Q: What does r2SCAN give for cubic RhCoMnSb (F-43m)?
A: The unscreened plasma energy of the conduction electrons is 5.03 eV, the lowest bulk plasmon energy is 1.23 eV, the extent of the optically clear region above the plasmon energy is 0.00 eV, the absorptance averaged over the solar spectrum in the opaque limit is 51 %, the T_lum (film thickness 10 nm) is 21 % and the average interband dielectric loss factor ε″ over the 800–2500 nm band is 4.8.

Task: estimate the r2SCAN result for orthorhombic YNaGeO4 (Pnma).
Answer: elastic modulus c44 44.6 GPa, elastic modulus c55 52.1 GPa and elastic modulus c66 49.8 GPa